Computed values

Calculations on ordered CdTe0.5S0.5 in Pmc21 with the study of doping limits (r2SCAN, against HSE06's band edges) yield a p-type doping limit above the valence-band top of -0.41 eV and a n-type doping limit below the conduction-band bottom of -0.83 eV. Calculations on Ag13Cu4Te3I15(010) surface in Pmm2 (slab: large) with DFT-r2SCAN yield an adsorption energy of H by r2SCAN of -0.18 eV, an adsorption energy of CO by r2SCAN of -0.78 eV and an adsorption energy of H less that of CO by r2SCAN of 0.60 eV. With r2SCAN+U, we obtain for CuTi2O5 in Cmcm an energy of formation of -2.60 eV/atom. With DFT-r2SCAN, we obtain for K2Sn3O7(001) surface in Pnma an ionization energy of 5.35 eV. With r2SCAN+rVV10, we obtain for Ba5Sb4Te3 in C2/m an energy of formation of -1.44 eV/atom. With DFT-r2SCAN, we obtain for NiB in P42/nmc a net moment of 0.00 μB/atom. Calculations on Th2Ta2C3(001) surface in C2/m with DFT-PBEsol yield a work function of 2.66 eV. With DFT-r2SCAN, we obtain for Be8Ge8P15N(1-10) surface in P1 a surface energy of 1.05 J/m2. Calculations on SrCa3CdO5 in Immm (ion: Cu, by: interstitial, directions: 1) with r2SCAN (on a learned potential's structures, which DFT didn't relax again where its forces were small, with any size correction from that potential's own relaxations) yield a migration barrier for interstitial Cu along the easiest path of 3.11 eV. With DFT-r2SCAN, we obtain for MgHfSi2Te6 in R3 a density of 5.29 g/cm³, an energy above competing phases of 8 meV/atom and a cohesive energy of 3.67 eV/atom. Calculations on TiSi2O6 in Pbcn with DFT-r2SCAN yield a shear modulus of 70 GPa and a Young's modulus of 178 GPa. Calculations on Hf2VMoSi2 in P-4m2 with DFT-r2SCAN yield a theoretical band gap of 0.00 eV. With DFT-r2SCAN, we obtain for LaSmAl2O6 in Pmn21 a density of 6.83 g/cm³. With r2SCAN+rVV10, we obtain for alpha-Mg3Sb2 an energy of formation of -0.49 eV/atom. Experiment gives it a formation enthalpy of -300 kJ/mol, or -0.6219 eV/atom (hexagonal, 298 K). With DFT-r2SCAN, we obtain for Mn2FeNiB4 in P-1 a volume of 8.2 Å³/atom. With DFT-r2SCAN, we obtain for C49 ZrSi2(111) surface a work function of 4.00 eV. In experiments on ZrSi2 (Cmcm), the work function is 3.9 eV.